Calculated properties

The band of the bend of OH bonded to Hf and Si (mixed with the Si-O stretch of OH bonded to Si; bend of OH bonded to Si; the higher in wavenumber of 2 such; 2 modes per cell) at the reacting site before the step Hf-O-H* + GaMe3 → Hf-O-GaMe2* + CH4 (earlier: HfCl4 binds at O-H and loses Cl as HCl, then H2O replaces the grafted group's Cl with OH, releasing HCl (three times)) on α-cristobalite SiO2(101) with 4.9 single silanols per nm² (1.6 nm² cell) was studied in PBEsol (remark: not checked against measurements), where its IR intensity per cell with the field normal to the surface equals 230 km/mol.